Q: What does r²SCAN+rVV10, averaged at 300 K give for Mg2PbBi2 (P-3m1)?
A: The average effective mass of holes is 0.33 m0.

Task: estimate the r²SCAN+rVV10 result for SrBrCl3 (P21/m) (no spin).
Answer: formation energy -1.74 eV per atom

Q: What does Boltzmann equation in PET-MAD, on a structure that the potential relaxed and DFT didn't give for Th2COCl2 (P-4m2) (temperature: 300)?
A: The relative coherence contribution to the lattice thermal conductivity at room temperature (BTE, machine-learned potential) is 4 %, the Γ_4ph/Γ_total of heat-carrying modes (300 K, BTE, ML potential) is 13 % and the phonon MFP at 50% of cumulative κL at room temperature from the Boltzmann transport equation with an MLIP is 17.1 nm.

Task: estimate the DFT-HSE06 result for Al2Te5 (C2/m).
Answer: calculated smallest direct band-gap energy Eg,dir 1.85 eV

Task: estimate the DFT-r2SCAN result for Zr2SiSb3 (P-4m2).
Answer: formation energy -0.63 eV per atom

Q: What does r²SCAN+rVV10 give for Li2CdSe2 (P-4m2)?
A: The formation energy is -1.07 eV per atom.

Task: estimate the DFT-PBEsol result for Zr2Pd (I4/mcm) (wavelength: 633, thickness: 10).
Answer: average 700–1350 nm optical absorption per particle volume for a small spherical nanoparticle in water 3.7 μm² per μm³ and average interband ε2 from 800 to 2500 nm 62.9

Task: estimate the r²SCAN with spin-orbit coupling result for In2SiF6 (Fm-3m).
Answer: valence-band-edge spin splitting calculated with r²SCAN 0.000 meV, Rashba parameter at the VBM (r2SCAN) 0.00 eV Å, CB-edge spin splitting Δc from r2SCAN 0.000 meV, CBM Rashba splitting parameter calculated with r²SCAN 0.00 eV Å and ΔE_valley (VBM, r2SCAN) 0.000 meV

Task: estimate the DFT-r2SCAN result for LiHf2N3 (Cmce).
Answer: electron DOS mass 0.432 m0, lightest principal electron mass 0.172 m0, m*e along the heaviest axis 2.597 m0, interband spacing to the next-higher band at the electron band edge 2.22 eV, hole density-of-states effective mass 0.87 m0 and minimum eigenvalue of the hole effective-mass tensor 0.444 m0

Q: What does DFT-HSE06 give for Li3WO3N (R3m)?
A: The calculated smallest direct band-gap energy Eg,dir is 5.70 eV and the calculated fundamental gap including spin–orbit effects is 5.64 eV.

Q: What does r²SCAN+rVV10 give for MoOClF (Immm)?
A: The mean atomic volume is 16.7 A^3/atom.

Task: estimate the DFT-r2SCAN result for matlockite-type strontium fluoride chloride.
Answer: magnetization M 0.00 μ_B/atom

Q: What does DFT-PBEsol give for V3Si2 (P4/mbm) (wavelength: 633, thickness: 10)?
A: The lowest principal plasma energy is 2.69 eV, the intermediate-to-maximum principal plasma frequency ratio is 1, the optical reflectivity at a wavelength of 633 nm is 51 %, the localised surface plasmon Q factor (−ε1/ε2) for 633 nm light is 0.00, the lightness in CIE L*a*b* colour space is 77 and the CIELAB red–green component is -1.

Task: estimate the r²SCAN, for the best-conducting or the mean polarisation result for Pd2GaAl (Fm-3m).
Answer: ħω_p of the lowest plasmon (most conductive polarisation or polarisation average) 17.11 eV

Q: What does DFT-r2SCAN give for LiAcSbH (P3m1)?
A: The ε∞ (r2SCAN) is 10.04.

Q: What does DFT-HSE06 give for BaSn2SeI4 (I4/mcm)?
A: The calculated smallest direct band-gap energy Eg,dir is 2.18 eV.